When In3GaTe2SeS (#8) (+6.75% shear strain between [001] and [010]) is calculated with LDA, the theoretical band-gap energy is 0.30 eV.

When LaIrGe (#194) is calculated with MACE-MPA-0 (machine-learned potential), the C11 is 138.1 GPa, the C12 is 139.0 GPa, the C13 is 56.15 GPa, the C33 is 85.81 GPa and the C44 is 25.24 GPa.